Calculated properties

1. amorphous Si63B29Al8 oxynitride with 63% N: r²SCAN (remark: a learned potential made the glass) static dielectric constant 6.64
2. amorphous Sb35Se65: r2SCAN with HSE06's shift (remark: a learned potential made the glass; this method failed a lab check: Tauc gap, between like materials) calculated Tauc gap 1.35 eV
3. amorphous Fe60B22Zr18: r²SCAN (remark: a learned potential made the glass) density 7.069 g/cm³, mean coordination 11.8, mean bond length 2.569 Å, formation energy -0.0599 eV/atom
4. melt-quenched amorphous Zr$_{0.61}$Hf$_{0.39}$O$_{x}$: r²SCAN (remark: a learned potential made the glass) static dielectric constant 21.1
5. melt-quenched amorphous Ge$_{0.2}$Te$_{0.34}$S$_{0.46}$: r2SCAN with HSE06's shift (remark: a learned potential made the glass; this method failed a lab check: Tauc gap, between like materials) calculated Tauc gap 1.01 eV
6. melt-quenched amorphous In$_{0.75}$Si$_{0.25}$O$_{1.625}$: r2SCAN+rVV10 (remark: a learned potential made the glass) density 5.796 g/cm³, Young's modulus 104 GPa, mean coordination of the cations 5.28, mean bond length 2.059 Å, formation energy -2.11 eV/atom
7. amorphous Al63B37 oxide: r2SCAN+rVV10 (remark: a learned potential made the glass) density 2.715 g/cm³, Young's modulus 111 GPa, mean coordination of the cations 4.03, mean bond length 1.687 Å, formation energy -2.95 eV/atom
8. melt-quenched amorphous Ge$_{0.27}$As$_{0.3}$Se$_{0.43}$: r2SCAN with HSE06's shift (remark: a learned potential made the glass) refractive index at 1550 nm 3.074
9. melt-quenched amorphous Al$_{0.66}$Zr$_{0.34}$O$_{1.67}$: r2SCAN with HSE06's shift (remark: a learned potential made the glass) calculated Tauc gap 5.36 eV, refractive index at 633 nm 1.877
10. melt-quenched amorphous Hf$_{0.35}$Al$_{0.31}$Si$_{0.26}$Zr$_{0.08}$O$_{1.845}$: r2SCAN with HSE06's shift (remark: a learned potential made the glass) calculated Tauc gap 5.81 eV, refractive index at 633 nm 1.816
11. melt-quenched amorphous Si$_{0.54}$Ge$_{0.19}$B$_{0.15}$Zn$_{0.12}$O$_{1.805}$: r²SCAN (remark: a learned potential made the glass) static dielectric constant 4.89
12. amorphous As20Te53S27: r2SCAN with HSE06's shift (remark: a learned potential made the glass) refractive index at 1550 nm 4.178
13. amorphous Hf47Si31Zr13Mg9 oxide: r²SCAN (remark: a learned potential made the glass) static dielectric constant 14.3
14. melt-quenched amorphous YSiAlO$_{x}$N$_{y}$ (Y:Si:Al = 55:38:7, O:N = 57:43): r2SCAN with HSE06's shift (remark: a learned potential made the glass) calculated Tauc gap 4.05 eV, refractive index at 633 nm 2.043
15. melt-quenched amorphous Ge$_{0.24}$Te$_{0.4}$Se$_{0.36}$: r2SCAN with HSE06's shift (remark: a learned potential made the glass; this method failed a lab check: Tauc gap, between like materials) calculated Tauc gap 0.960 eV
16. melt-quenched amorphous Al$_{0.66}$Mg$_{0.25}$P$_{0.09}$O$_{1.465}$: r2SCAN with HSE06's shift (remark: a learned potential made the glass) calculated Tauc gap 5.44 eV, refractive index at 633 nm 1.628